Computed values

* ErRu2GaC (space group Cmcm): HSE06 net moment 0.8 μB/atom
* OsF6 (space group P-31m): r2SCAN+D3(BJ) net moment 0.3 μB/atom
* O (space group P4_2/mnm), at 4 GPa: r2SCAN+D3(BJ) net moment 1.0 μB/atom
* Ta2ReS4Se2 (space group P3m1): r2SCAN+D3(BJ) (remark: doubtful: a missing or small moment may come from starting with too little spin, or none) net moment 0.1 μB/atom